TiTa4Re5 (space group No. 123), on the lattice of TiTa4Mn5 by r²SCAN-L => electronic DOS in a window of about ±0.2 eV centered on the Fermi energy 0.448 states/eV per atom
uranium antimonide (USb) (space group No. 194), started as wurtzite by PET-OMat-S (machine-learned potential) (remark: without LO-TO splitting) => highest phonon wavenumber at q = 0 (without LO–TO splitting) 141 cm⁻¹
LuAu2 (space group No. 191), +2.4% uniaxial strain along [0001] by GGA-PBEsol => electronic DOS in a window of about ±0.2 eV centered on the Fermi energy 0.603 states/eV per atom, average Fermi velocity 5.945 10⁵ m/s, applied uniaxial stress (σ > 0 for tension) 2.661 GPa
PtInPb (space group No. 129), on the lattice of PtAlIn by HSE06 => computed band-gap energy 0.00 eV